An O atom (neighbours In at 2.19 Å (which has 4 O), In at 2.20 Å (5 O), In at 2.22 Å (5 O), In at 2.30 Å (6 O); 2.65 Å from the defect) at an O vacancy holding one H (charge +1; as H on metal; the missing O was bonded to 2 In and 1 Zn; nearest metals Zn at 1.8 Å, In at 2.1 Å, In at 2.1 Å, Ga at 3.3 Å and Zn at 3.5 Å) in a-InGaZnO₄ cooled at a rate of 3 × 10¹² K/s was studied in r2SCAN (remark: not checked against measurements; a learned potential made the glass; without the cell's charged background, about 0.2 eV higher per unit of positive charge; with the core hole its sign may differ), where its initial-state O 1s binding-energy shift (relative to its element's mean in the defect-free film) equals 0.52 eV and its initial-state O 1s binding-energy shift (relative to the same atom without the defect) equals 0.50 eV.